| Formula | System | Functional | Remark | Result |
|---|---|---|---|---|
| non-crystalline InGaZnO$_{4}$ formed by cooling at 3 kelvin per picosecond | Ga atom (neighbours O at 1.85, 1.92 and 1.94 Å; nearest metal Ga at 2.99 Å; 3.69 Å from the defect) with the most spin in its sphere at an O vacancy holding one H (charge 0; as H on metal; the missing O was bonded to 1 In and 2 Ga; nearest metals Ga at 1.8 Å, Ga at 2.2 Å, In at 2.4 Å, In at 3.2 Å and In at 3.7 Å) | HSE06 on r²SCAN geometries | not checked against measurements; a learned potential made the glass; it may ionize in a larger cell; this method's Ga and In couplings were 30 to 70% too small in two measured radicals; the isotropic part lacks core polarization; this form is never the stable one in HSE06 | ⁶⁹Ga isotropic hyperfine coupling constant 4167 MHz; smallest-magnitude principal value of the ⁶⁹Ga hyperfine tensor 4100 MHz; intermediate-magnitude principal value of the ⁶⁹Ga hyperfine tensor 4102 MHz; principal ⁶⁹Ga hyperfine coupling constant of largest magnitude 4299 MHz |
| amorphous Ga$_{2}$O$_{3}$ | Ga atom (neighbours O at 1.89, 1.90 and 1.93 Å; nearest metal Ga at 2.99 Å; 2.29 Å from the defect) with the most spin in its sphere at an O vacancy holding one H (charge 0; as H on metal; the missing O was bonded to 4 Ga; nearest metals Ga at 1.7 Å, Ga at 2.2 Å, Ga at 2.2 Å, Ga at 2.3 Å and Ga at 3.4 Å) | LAK on r²SCAN geometries | not checked against measurements; a learned potential made the glass; the isotropic part lacks core polarization; this form is never the stable one in HSE06 | ⁶⁹Ga isotropic hyperfine coupling constant 5198 MHz; smallest-magnitude principal value of the ⁶⁹Ga hyperfine tensor 5120 MHz; intermediate-magnitude principal value of the ⁶⁹Ga hyperfine tensor 5123 MHz; principal ⁶⁹Ga hyperfine coupling constant of largest magnitude 5350 MHz |
| a-Ga-Zn-O (cation ratio Ga:Zn = 2:1) | Ga atom (neighbours O at 1.77, 1.80 and 1.83 Å; nearest metal Ga at 3.09 Å; 1.73 Å from the defect) at an O vacancy (charge +1; the missing O was bonded to 2 Ga and 1 Zn; nearest metals Ga at 1.7 Å, Ga at 1.7 Å, Zn at 2.1 Å, Zn at 3.6 Å and Zn at 3.8 Å) | LAK on r²SCAN geometries | not checked against measurements; a learned potential made the glass; the isotropic part lacks core polarization; this form is never the stable one in HSE06 | ⁶⁹Ga isotropic hyperfine coupling constant 308 MHz; smallest-magnitude principal value of the ⁶⁹Ga hyperfine tensor 269 MHz; intermediate-magnitude principal value of the ⁶⁹Ga hyperfine tensor 273 MHz; principal ⁶⁹Ga hyperfine coupling constant of largest magnitude 382 MHz |
| amorphous oxide with a metal composition of In:Ga:Zn = 1:2:1 | Ga atom (neighbours O at 1.94, 1.94, 2.00 and 2.09 Å; nearest metal Zn at 2.90 Å; 1.97 Å from the defect) with the most spin in its sphere at an O vacancy with two H 2.4 and 2.7 Å away (charge +1; as H2; the missing O was bonded to 1 In, 1 Ga and 1 Zn; the metals nearest to the vacant site are Ga at 2.0 Å, Zn at 2.0 Å, In at 2.9 Å, Ga at 3.1 Å and Ga at 3.2 Å) | HSE06 on r²SCAN geometries | not checked against measurements; a learned potential made the glass; this method's Ga and In couplings were 30 to 70% too small in two measured radicals; the isotropic part lacks core polarization; this form is never the stable one in HSE06 | ⁶⁹Ga isotropic hyperfine coupling constant 2105 MHz; smallest-magnitude principal value of the ⁶⁹Ga hyperfine tensor 2033 MHz; intermediate-magnitude principal value of the ⁶⁹Ga hyperfine tensor 2034 MHz; principal ⁶⁹Ga hyperfine coupling constant of largest magnitude 2247 MHz |
| a-Ga-Zn-O (cation ratio Ga:Zn = 5:1) | Ga atom (neighbours O at 1.86, 1.87, 1.92 and 1.93 Å; H at 1.74 Å; nearest metal Ga at 2.89 Å; 1.74 Å from the defect) at an O vacancy holding one H (charge 0; as H on metal; the missing O was bonded to 2 Ga and 2 Zn; nearest metals Zn at 1.8 Å, Ga at 1.9 Å, Ga at 2.0 Å, Zn at 2.2 Å and Ga at 3.3 Å) | HSE06 on r²SCAN geometries | not checked against measurements; a learned potential made the glass; it may ionize in a larger cell; this method's Ga and In couplings were 30 to 70% too small in two measured radicals; the isotropic part lacks core polarization; this form is never the stable one in HSE06 | ⁶⁹Ga isotropic hyperfine coupling constant 218 MHz; smallest-magnitude principal value of the ⁶⁹Ga hyperfine tensor 206 MHz; intermediate-magnitude principal value of the ⁶⁹Ga hyperfine tensor 208 MHz; principal ⁶⁹Ga hyperfine coupling constant of largest magnitude 241 MHz |
| amorphous oxide with a metal composition of In:Ga:Zn = 1:4:1 | Ga atom (neighbours O at 1.78, 1.93 and 2.11 Å; nearest metal Ga at 2.99 Å; 2.85 Å from the defect) with the most spin in its sphere at an O vacancy holding one H (charge 0; as H on metal; the missing O was bonded to 1 In and 2 Ga; nearest metals Ga at 1.7 Å, In at 2.2 Å, Ga at 2.9 Å, Ga at 3.2 Å and Ga at 3.6 Å) | r²SCAN | not checked against measurements; a learned potential made the glass; it may ionize in a larger cell; this method's Ga and In couplings were 30 to 70% too small in two measured radicals; the isotropic part lacks core polarization; this form is never the stable one in HSE06 | ⁶⁹Ga isotropic hyperfine coupling constant 3105 MHz; smallest-magnitude principal value of the ⁶⁹Ga hyperfine tensor 3052 MHz; intermediate-magnitude principal value of the ⁶⁹Ga hyperfine tensor 3056 MHz; principal ⁶⁹Ga hyperfine coupling constant of largest magnitude 3208 MHz |
| a-In-Ga-O (cation ratio In:Ga = 1:2) | metal with the most spin at an O vacancy (charge +1) | r²SCAN | not checked against measurements; a learned potential made the glass; this method's Ga and In couplings were 30 to 70% too small in two measured radicals; the isotropic part lacks core polarization; such forms are almost never the stable ones; some sites may ionize in a larger cell | maximum isotropic ⁶⁹Ga HFC over 21 sites where that is Ga 3832 MHz; 1σ spread of ⁶⁹Ga A$_{iso}$ over 21 sites where that metal is Ga 781 MHz |
| a-Ga-Zn-O (cation ratio Ga:Zn = 1:1) | Ga atom (neighbours O at 1.83, 1.85, 1.86 and 1.88 Å; nearest metal Ga at 3.02 Å; 4.72 Å from the defect) at an O vacancy holding one H (charge 0; as H on metal; the missing O was bonded to 2 Ga and 2 Zn; nearest metals Zn at 1.8 Å, Ga at 2.1 Å, Zn at 2.6 Å, Ga at 2.8 Å and Zn at 3.1 Å) | LAK on r²SCAN geometries | not checked against measurements; a learned potential made the glass; it may ionize in a larger cell; the isotropic part lacks core polarization; this form is never the stable one in HSE06 | ⁶⁹Ga isotropic hyperfine coupling constant 89.0 MHz; smallest-magnitude principal value of the ⁶⁹Ga hyperfine tensor 87.0 MHz; intermediate-magnitude principal value of the ⁶⁹Ga hyperfine tensor 88.0 MHz; principal ⁶⁹Ga hyperfine coupling constant of largest magnitude 92.0 MHz |